{"formula": "monoclinic Cd2NiTeO6", "sg": "P21/c, No. 14", "xc": "an estimate of the branch point (r2SCAN+rVV10)", "remark": "by a rule for s and p bands", "charge neutrality level (CNL) measured from the top of the valence band [eV]": 2.07}
{"formula": "cubic Y3ScO6", "sg": "Ia-3, No. 206", "case": "Cr atom occupying an Y lattice site (CrY)", "xc": "the study of a defect (r2SCAN, against HSE06's band edges)", "defect formation energy E_f (EF at midgap, most favorable chemical potentials) [eV]": 1.46}
{"formula": "orthorhombic Y2NiInSn5", "sg": "Amm2, No. 38", "case": "(111) surface, spin-unpolarized", "xc": "r2SCAN", "specific surface energy [J/m^2]": 0.9}
{"formula": "YHf2N3", "sg": "P-3m1", "xc": "r2SCAN", "calculated density [g/cm³]": 10.88, "decomposition energy ΔEd (compound minus competing phases) [meV/atom]": 17, "E_coh [eV atom⁻¹]": 7.18, "density of states at the Fermi energy [per eV per atom]": 0.25}
{"formula": "SrZn2N2", "sg": "P-3m1", "xc": "derived from HSE06, and from the study of doping limits (r2SCAN, against HSE06's band edges)", "width of the Fermi-level window between the doping limits [eV]": 1.63}
{"formula": "orthorhombic AlAsTe", "sg": "Pnma, No. 62", "xc": "vdW-DF3-opt2", "calculated Eg [eV]": 0.6}
{"formula": "Ba5CaTa36O96", "sg": "C2", "xc": "r2SCAN", "E_f [eV atom⁻¹]": -3.2}
{"formula": "monoclinic Mg3HgFe4P16O48", "sg": "P2, No. 3", "xc": "r2SCAN+U", "net magnetic moment μ [μB/atom]": 0.0}
{"formula": "Sr2CaAlO4F", "sg": "Fmmm", "xc": "DD-r2SCANH with spin-orbit coupling", "calculated Eg [eV]": 7.9}
{"formula": "BaAs2O6", "sg": "C2/c", "xc": "r2SCAN+rVV10", "calculated Eg [eV]": 3.8}
{"formula": "orthorhombic Al2Se2S", "sg": "Imm2, No. 44", "xc": "HSE06", "calculated smallest direct band-gap energy Eg,dir [eV]": 3.26, "calculated electronic band gap Eg with SOC included [eV]": 3.26}
{"formula": "tetragonal NdPtSi", "sg": "I41md, No. 109", "xc": "r2SCAN", "volume per atom [Å³/atom]": 21}